tetragonal Ba2Zn2AsSbF2 (P4mm, #99), uniaxial strain ε = -1% along [100]
functional: DFT (r2SCAN)
remark: doubtful: the gap is so narrow that the bands may be crossed or inverted
theoretical band-gap energy: 0.12 eV

orthorhombic Zr3Ir2NiZnAl2 (Amm2, #38)
functional: DFT (PBEsol)
lowest optical phonon frequency at Γ (imaginary shown as negative): 111.5 cm-1
electron mean free path at 300 K: 4.205 nm

hexagonal Ni3In (P63/mmc, #194), under biaxial strain of +1.5% in the (11-20) plane
functional: HISS
remark: doubtful: the cell isn't fully relaxed
total magnetic moment per atom: 0.47 μB/atom

rhombohedral HfSn3S7Se (R3m, #160)
functional: DFT (PBEsol)
lowest optical phonon frequency at Γ (imaginary shown as negative): 32.13 cm-1

monoclinic Ag2Al2SeS3 (C2, #5)
functional: hybrid DFT (HSE06)
remark: doubtful: it includes the strain energy of another functional's geometry
mixing energy relative to AgAlSe2 and AgAlS2 in the I-42d structure: 4.149 meV per atom

monoclinic GaB3Sb2As2 (Cm, #8)
functional: PET-OMAD-S (machine-learned potential)
lowest optical phonon frequency at Γ (imaginary shown as negative): 68.36 cm-1

TbAgTe2 (P-421m), at 1 GPa
functional: DFT (PBEsol)
volume: 27.9 Å³ per atom

AuSn2 (I4/mcm)
functional: hybrid DFT (HSE06)
remark: doubtful: it relaxed to a cell whose proportions differ from the given one's by over 8%
theoretical band-gap energy: 0.00 eV
observed: AuSn2 (Pbca): band gap = 0 eV (a metal, no gap)

cubic Ag4Cu4BiSb3 (P-43m, #215)
functional: DFT (r2SCAN)
electronic DOS in a window of about ±0.4 eV centered on the Fermi energy: 0.362 states/eV per atom
Γ-point frequency of the computational cell's topmost phonon branch: 182.0 cm-1
mixing energy relative to AgCuSb and AgCuBi in the F-43m structure: 0.274 meV per atom

tetragonal Ni6GeAs (P4/mmm, #123), at the lattice parameters of Ni6SnAs
functional: N12
theoretical band-gap energy: 0.00 eV

GaAlB2P4 (Amm2), -3% biaxial strain in the (001) plane, other dimensions held
functional: hybrid DFT (HSE06)
lowest optical phonon frequency at Γ (imaginary shown as negative): 103.6 cm-1

rhombohedral Sc2In2AlN5 (R-3m, #166)
functional: SOGGA
volume: 11.1 Å³ per atom

monoclinic MgAs3P (Pc, #7)
functional: BEEF-vdW
modulus of rigidity (Hill average): 28.19 GPa
Hill-averaged Young's modulus: 70.23 GPa
Γ-point frequency of the computational cell's topmost phonon branch: 360.1 cm-1
mixing energy relative to MgP4 and MgAs4 in the P21/c structure: 26.91 meV per atom
Poisson's ratio from the Hill-averaged bulk and shear moduli: 0.245
longitudinal acoustic velocity (polycrystalline average): 4.578 km s⁻¹

triclinic CsHHfF6 (P1, #1)
functional: DFT (PBEsol)
lowest optical phonon frequency at Γ (imaginary shown as negative): 25.48 cm-1
one-third of the trace of the high-frequency dielectric tensor: 1.994
direction-averaged n(0): 1.412

orthorhombic CsPbBr3 (Pnma, #62), +1.6% uniaxial deformation along [001], cell otherwise fixed
functional: DFT (PBEsol)
lowest optical phonon frequency at Γ (imaginary shown as negative): 17.66 cm-1
one-third of the trace of the high-frequency dielectric tensor: 4.026
direction-averaged n(0): 2.007

tetragonal CaZn2Si2 (I4/mmm, #139)
functional: DFT-LDA
volume: 17.0 Å³ per atom